First-principles data

[PBEsol] SrSiF6 (R-3): CBM effective mass = 0.61 m_0
[rVV10] C12H12Cl4N2Pt (P-1): CBM effective mass = 0.92 m_0
[HSE06] Mg4CdSnS6 (P2/m), on the lattice of Mg4CdZnS6: CBM effective mass = 0.31 m_0
[MGGAC] BeZnGe2N4 (Ama2): CBM effective mass = 0.25 m_0
[PBEsol] Ba3As2S8 (P-3m1), +1.5% biaxial strain in the (0001) plane: CBM effective mass = 0.37 m_0
[PBEsol] Pb3Hg2S4Se (I-4m2), on the lattice of Cd3Hg2S4Se (remark: doubtful): CBM effective mass = 0.45 m_0
[r2SCAN] PbMgSe2 (Pmc21), on the lattice of PbCdSe2: CBM effective mass = 0.61 m_0
[PBEsol] Mg2Zn4Se4TeS (Cm): CBM effective mass = 0.13 m_0
[r2SCAN+rVV10] CaPbTl2Se2I2 (R3m): CBM effective mass = 0.57 m_0
[rev-vdW-DF2] Mg2HfZrN4 (P2/m), -1% biaxial strain in the (001) plane (remark: doubtful): CBM effective mass = 0.36 m_0
[vdW-DF2] CdPO2F (P21/m) (remark: doubtful): CBM effective mass = 1.41 m_0
[HISS] NaIBr (Cm) (remark: doubtful): CBM effective mass = 0.35 m_0
[TASK] 3R-Lu2CCl2, +1% uniaxial strain along [1-100] (remark: doubtful): CBM effective mass = 0.52 m_0
[mTASK] SnMoS4 (Cm) (remark: doubtful: the gap is so narrow that the bands may be inverted): CBM effective mass = 0.53 m_0
[rVV10] XeF4 (I4/m): CBM effective mass = 1.93 m_0
[HSE06] NaFeAlH6 (P312), +1.5% biaxial strain in the (0001) plane, other dimensions held: CBM effective mass = 1.09 m_0
[r2SCAN+rVV10] C10H18Br2N4S2Sn (P-1), +2.4% uniaxial strain along [010] (remark: doubtful: the cells may differ in a second way, such as a distortion that only some of them made, so their differences needn't come from the stated change): CBM effective mass = 2.44 m_0
[HSE06] BaSiCl6 (Fm-3m): CBM effective mass = 0.55 m_0
[TASK] Be2CuGaTe4 (I-42m): CBM effective mass = 0.35 m_0
[PBEsol] 2H-YCuO2 (P63/mmc), -4.5% biaxial strain in the (0001) plane: CBM effective mass = 0.65 m_0
[SOGGA] SrGeBr6 (R-3m): CBM effective mass = 0.27 m_0
[PBEsol] ordered Ge0.4Si0.6 (Imma) (remark: doubtful: the gap is so narrow that the bands may be inverted): CBM effective mass = 0.19 m_0
[rVV10] C18H10O4 (P-1) (remark: doubtful): CBM effective mass = 1.51 m_0
[SCAN] W2MoSe4Te2 (P3m1), -0.75% biaxial strain in the (0001) plane: CBM effective mass = 0.45 m_0
[mTASK] InPS3Se (P1) (remark: doubtful): CBM effective mass = 0.85 m_0
[PBEsol+D3(BJ)] ordered Mg0.75Hg0.25Te0.25Se0.75 (Imm2): CBM effective mass = 0.14 m_0
[SCAN] KTlCa2Br6 (R3): CBM effective mass = 0.77 m_0
[PBEsol] Mg2Ga2O5 (P63/mmc), on the lattice of Mg2In2O5: CBM effective mass = 0.20 m_0
[r2SCAN] Al2Se3 (Pna21) (remark: doubtful): CBM effective mass = 0.17 m_0
[LAK] HfTeSe4 (P2/m): CBM effective mass = 0.20 m_0
[HSE06] tetragonal perovskite SrSnO3, +3% biaxial strain in the (001) plane, other dimensions held: CBM effective mass = 0.26 m_0
[mBJ] GeSi2O6 (C222), +1.6% biaxial strain in the (001) plane: CBM effective mass = 0.65 m_0